In1 N1 Pb1 in P4/nmm; PET-MAD-S 1.6 (machine-learned potential) (remark: without LO-TO splitting); highest zone-center phonon: 514 cm-1
Hg1 Pb2 Se1 Te2 in P1; TASK; computed smallest direct gap: 1.480 eV
ordered Be2Zr0.5Ti0.5 in Immm; GGA-PBEsol; volume: 12 Å³/atom
Al2B4N5As in R3; PET-OMAD-S (machine-learned potential) (remark: without LO-TO splitting); highest zone-center phonon: 1195 cm-1